Computed values

compound; system; theory; remark; result
homogeneous gas-phase protolytic reaction between Al(CH3)2Cl and HCl producing Al(CH3)Cl2 and CH4; -; PBE0-D3(BJ)//ωB97X-D3(BJ); the same calculation in ωB97M-V missed its lab check on activation energies; singlet TS enthalpy relative to isolated reactants (T = 298 K) -8.0 kJ/mol
gas-phase reaction HfCpCl3 + Si(OH)(CH3)(OSiH3)2 → Hf(OSi(CH3)(OSiH3)2)CpCl2 + HCl; "second reactant: a molecular model of a silanol beside a methyl; surface modeled: a low-k organosilicate"; ωB97M-V//ωB97X-D3(BJ); not checked against measurements; singlet TS enthalpy relative to isolated reactants (T = 298 K) -13.3 kJ/mol
the gas-phase protolysis MoF6 + HCOOH → Mo(HCOO)F5 + HF; -; ωB97M-V//ωB97X-D3(BJ) (ωB97X-V for some structures); this method missed its lab check on activation energies; singlet TS enthalpy relative to isolated reactants (T = 298 K) 42.5 kJ/mol
gas-phase reaction Co(Me-amd)2 → CoH(Me-amd) + CH3NC(CH3)NCH2; Me-amd: N,N'-dimethylacetamidinate; RPBE//ωB97M-V; "the same calculation in ωB97M-V missed its lab check on main-group barriers; the saddle lies below the separated products; a ground state's spin is unsure; a bond opens before this saddle, over an unknown barrier"; activation enthalpy at 298 K (one step) 142.3 kJ/mol
gas-phase silylation reaction Al(CH3)2Cl + SiH2Cl2 → Al(SiHCl2)(CH3)2 + HCl; -; ωB97M-V//ωB97X-D3(BJ); "not checked against measurements; the saddle lies below the separated products"; singlet TS enthalpy relative to isolated reactants (T = 298 K) 168.3 kJ/mol
gas-phase reaction FeCp2 + HF → FeCpF + CpH; -; PBE0-D3(BJ); "not checked against measurements; the products need a change of spin; the barrier from the reactants' complex may be much higher"; "Δ‡H (one step, 298 K, from separated reactants) 152.7 kJ/mol; S(TS) − ΣS(separated reactants) at 298 K and 1 bar, one step -96 J/(mol K)"
gas-phase reaction Hf(NiPr2)(OMe)3 → Hf(NHiPr)(OMe)3 + propene; -; ωB97M(2)//PBE0-D3(BJ); not checked against measurements; enthalpy of activation at 298 K (one step) 282.9 kJ/mol
bimolecular gas-phase abstraction step SiCl3 + AlF3 → SiCl3F + AlF2; -; r²SCAN-D4//ωB97X-D3(BJ); "the same calculation in ωB97M-V missed its lab check on activation energies; a lower saddle may exist"; enthalpy of the doublet transition state relative to the separated reactants at 298 K 7.0 kJ/mol
the gas-phase protolysis NbCl5 + CH3OH → Nb(CH3O)Cl4 + HCl; -; CCSD(T)//ωB97X-D3(BJ); "the same calculation in ωB97M-V missed its lab check on activation energies; its basis overbinds saddles with such heavy atoms, so the barrier is probably too low"; singlet TS enthalpy relative to isolated reactants (T = 298 K) -6.7 kJ/mol
oxidative addition reaction IrH(CO)3 + NH3 → IrH2(NH2)(CO)3 in the gas phase; -; ωB97M-V//ωB97X-D3(BJ); this method missed its lab check on activation energies; singlet TS enthalpy relative to isolated reactants (T = 298 K) 123.3 kJ/mol
the gas-phase reaction TeH(NiPr2) → TeH(NHiPr) + propene; -; ωB97M-V//PBE0-D3(BJ); not checked against measurements; "enthalpy of activation at 298 K (one step) 273.1 kJ/mol; one-step free-energy barrier, ΔG‡, at T = 298 K and p = 1 bar 272 kJ/mol; one-step free-energy barrier, ΔG‡, at T = 500 K and p = 1 bar 271 kJ/mol; one-step free-energy barrier, ΔG‡, at T = 700 K and p = 1 bar 270 kJ/mol"
gas-phase reaction GaI3 + H2S → GaI2(SH) + HI; -; r²SCAN-D4//PBE0-D3(BJ); "not checked against measurements; the saddle lies below the separated products; the barrier from the reactants' complex may be much higher"; Δ‡H (one step, 298 K, from separated reactants) 19.8 kJ/mol
gas-phase reaction In(OEt)3 → In(OH)(OEt)2 + C2H4; -; CCSD(T)//PBE0-D3(BJ); not checked against measurements; enthalpy of activation at 298 K (one step) 252.7 kJ/mol
gas-phase protolysis Rh(cod)Cp + HCl → Rh(cod)Cl + CpH; cod: 1,5-cyclooctadiene; r²SCAN-D4//ωB97X-D3(BJ); "the same calculation in ωB97M-V missed its lab check on activation energies; the saddle lies below the separated products"; singlet TS enthalpy relative to isolated reactants (T = 298 K) 60.5 kJ/mol
ligand redistribution Ir(CH2CHCH2)(CO)3(g) + AlH3(g) → IrH(CO)3(g) + AlH2(CH2CHCH2)(g); -; ωB97M-V//ωB97X-D3(BJ); not checked against measurements; singlet TS enthalpy relative to isolated reactants (T = 298 K) 7.5 kJ/mol
the gas-phase reaction ZrCp2Me2 + H2O → ZrCpMe2(OH) + CpH; -; PBE0-D3(BJ); "not checked against measurements; the barrier from the reactants' complex may be much higher"; "Δ‡H (one step, 298 K, from separated reactants) 91.1 kJ/mol; S(TS) − ΣS(separated reactants) at 298 K and 1 bar, one step -141 J/(mol K)"
gas-phase reaction SbMe3 + NH3 → SbMe2(NH2) + CH4; -; PBE0-D3(BJ); "not checked against measurements; the barrier from the reactants' complex may be much higher"; "Δ‡H (one step, 298 K, from separated reactants) 180.4 kJ/mol; S(TS) − ΣS(separated reactants) at 298 K and 1 bar, one step -136 J/(mol K)"
the gas-phase silylation TiCl4 + SiH2Cl2 → Ti(SiHCl2)Cl3 + HCl; -; CCSD(T)//ωB97X-D3(BJ); "not checked against measurements; its basis overbinds saddles with such heavy atoms, so the barrier is probably too low"; singlet TS enthalpy relative to isolated reactants (T = 298 K) 199.2 kJ/mol
gas-phase reaction Si(CH3)3(OCH(CH2N(CH3)2)(CH3)) → CH3CHCHN(CH3)CH3 + Si(CH3)3(OH); -; r²SCAN+rVV10//PBE0-D3(BJ); the same calculation in ωB97M-V missed its lab check on main-group barriers; activation enthalpy at 298 K (one step) 239.0 kJ/mol
gas-phase ligand exchange Cu(acac)2 + SiH2Cl2 → CuH(acac) + SiHCl2OC(CH3)(CHC(CH3)(O)); acac: acetylacetonate; PW6B95-D3(BJ)//ωB97X-D3(BJ); "not checked against measurements; the saddle lies below the separated products"; enthalpy of the doublet transition state relative to the separated reactants at 298 K 38.4 kJ/mol
gas-phase reaction TiH(NMe2)3 → Ti(NMe2)2 + HNMe2; -; PBE0-D3(BJ); "not checked against measurements; the saddle lies below the separated products; the products need a change of spin"; "enthalpy of activation at 298 K (one step) 203.3 kJ/mol; entropy change from reactants to transition state at 298 K and 1 bar, one step 16 J/(mol K)"
the gas-phase reaction TeCl2 + H2O → TeCl(OH) + HCl; -; PBE0-D3(BJ); "not checked against measurements; the saddle lies below the separated products; the barrier from the reactants' complex may be much higher"; "Δ‡H (one step, 298 K, from separated reactants) 43.9 kJ/mol; S(TS) − ΣS(separated reactants) at 298 K and 1 bar, one step -145 J/(mol K)"
gas-phase reaction ZrCp(OiPr)3 → ZrCpH(OiPr)2 + Me2CO; -; ωB97M-V//PBE0-D3(BJ); "not checked against measurements; the saddle lies below the separated products"; "enthalpy of activation at 298 K (one step) 186.9 kJ/mol; one-step free-energy barrier, ΔG‡, at T = 298 K and p = 1 bar 192 kJ/mol; one-step free-energy barrier, ΔG‡, at T = 500 K and p = 1 bar 194 kJ/mol; one-step free-energy barrier, ΔG‡, at T = 700 K and p = 1 bar 197 kJ/mol"
gas-phase reaction CoCp(CO)2 + Si(NH2)4 → Co(NH2)(CO)2 + Si(NH2)3(cyclo[CHCHCHCHCH]); "second reactant: a molecular model of an amino group; surface modeled: silicon nitride"; PW6B95-D3(BJ)//ωB97X-D3(BJ); "not checked against measurements; the saddle lies below the separated products; another of the model's groups binds in the highest saddle, which may lie too low"; activation enthalpy ΔH‡ at 298 K for the triplet pathway from isolated reactants 148.5 kJ/mol
gas-phase reaction Ta(NtBu)H(NEtMe)2 → Ta(NtBu)(NEtMe) + HNEtMe; -; r²SCAN-D4//PBE0-D3(BJ); "not checked against measurements; the saddle lies below the separated products"; enthalpy of activation at 298 K (one step) 237.2 kJ/mol
gas-phase reaction Ti(vinyl)(OMe)3 → TiH(OMe)3 + C2H2; -; PBE0-D3(BJ); not checked against measurements; "enthalpy of activation at 298 K (one step) 212.6 kJ/mol; entropy change from reactants to transition state at 298 K and 1 bar, one step -9 J/(mol K)"
gas-phase reaction CH3C(O)OH + Si(NH2)(OSiH3)3 → NH3 + Si(OSiH3)3(OC(O)(CH3)); "second reactant: a molecular model of an amino group on oxide; surface modeled: silicon oxynitride"; r²SCAN-D4//ωB97X-D3(BJ); not checked against measurements; singlet TS enthalpy relative to isolated reactants (T = 298 K) -26.3 kJ/mol
gas-phase reaction P(NMe2)3 → PH(NMe2)2 + MeN=CH2; -; r²SCAN-D4//PBE0-D3(BJ); not checked against measurements; enthalpy of activation at 298 K (one step) 241.5 kJ/mol
gas-phase reaction TeI2 + H2O → TeI(OH) + HI; -; ωB97M(2)//PBE0-D3(BJ); "not checked against measurements; the barrier from the reactants' complex may be much higher"; Δ‡H (one step, 298 K, from separated reactants) 146.1 kJ/mol
gas-phase reaction SiH3(NsBu2) + HF → SiH3F + HNsBu2; -; ωB97M(2)//PBE0-D3(BJ); "not checked against measurements; the barrier from the reactants' complex may be much higher"; Δ‡H (one step, 298 K, from separated reactants) 6.5 kJ/mol
gas-phase reaction GaCl2(OMe) → GaHCl2 + HCHO; -; r²SCAN-D4//PBE0-D3(BJ); not checked against measurements; enthalpy of activation at 298 K (one step) 149.2 kJ/mol
the gas-phase reaction Zn(iPr-amd)(C2H5) → ZnH(iPr-amd) + C2H4; iPr-amd: N,N'-diisopropylacetamidinate; RPBE//PBE0-D3(BJ); the same calculation in ωB97M-V missed its lab check on main-group barriers; activation enthalpy at 298 K (one step) 184.9 kJ/mol